Simulation summary

Crystal; Symmetry; Theory; Atomic volume [Å³/atom]
trigonal CuBiSbCl; P3m1, No. 156; PET-MAD-S 1.6+D3(BJ) (machine-learned potential); 29.2